First-principles data

| Crystal | System | Functional | Remark | Potential energy referenced to the undisturbed surface and a distant projectile [eV] |
|---|---|---|---|---|
| Si(100)-(2×1):F with one F per dimer Si atom | one impact of a neutral 75 eV Ar atom, incident along the normal, aimed at a point 0.1 Å from the middle of the widest gap between the top atoms, on a line that passes 1.89 Å from Si 1.2 Å below the top and 0.15 Å from Si 2.5 Å below the top, slab at 0 K, at the moment of the greatest force on the projectile | r²SCAN | not checked against measurements; one trajectory, not a mean | 35.10 |